* Ti₂GaGe₃ (Amm2), under biaxial strain of +0.8% in the (001) plane: PET-OMAD-S (machine-learned potential) (remark: without LO-TO splitting) ω_max(Γ) 278 cm^-1
* L12 CoPd₃: PET-OMat-S (machine-learned potential) (remark: without LO-TO splitting) ω_max(Γ) 212 cm^-1